GGA-PBEsol predicts that Cd3Hg2Se2Te3 in R3m has a polycrystalline shear modulus in the Voigt-Reuss-Hill approximation of 13.96 GPa, a modulus of elasticity (Hill average) of 37.93 GPa, an elastic modulus C11 of 67.41 GPa, an elastic modulus C12 of 35.46 GPa, an elastic modulus C13 of 31.00 GPa and an elastic modulus C33 of 72.00 GPa. GGA-PBEsol gives GaAl4As2Sb3 in I-4m2 an elastic modulus C13 of 44.54 GPa, an elastic modulus C33 of 87.49 GPa, an elastic modulus C44 of 40.17 GPa, a Hill-averaged Poisson ratio of 0.270, a H_V (empirical estimate) of 4.850 GPa and a longitudinal wave speed c_L in a polycrystal of 4.860 km/s.